Calculated properties

Crystal; Case; Functional; Remark; Isotropic ¹¹⁵In hyperfine coupling [MHz]; Principal ¹¹⁵In hyperfine value (smallest in size) [MHz]; Principal ¹¹⁵In hyperfine value (middle in size) [MHz]; Principal ¹¹⁵In hyperfine value (largest in size) [MHz]
amorphous InGaZnO4; "In atom (neighbours O at 2.09, 2.12, 2.21, 2.22, 2.24 and 2.25 Å; nearest metal Zn at 2.97 Å; 6.19 Å from the defect) at an O vacancy (charge +1; the missing O was bonded to 2 Ga and 1 Zn; nearest metals Ga at 2.3 Å, Zn at 2.7 Å, Ga at 3.2 Å, Ga at 3.3 Å and Zn at 3.5 Å)"; r2SCAN meta-GGA; "not checked against measurements; a learned potential made the glass; this method's Ga and In couplings were 30 to 70% too small in two measured radicals; the isotropic part lacks core polarization; this form is never the stable one in HSE06"; 33.9; 33.3; 33.3; 35.2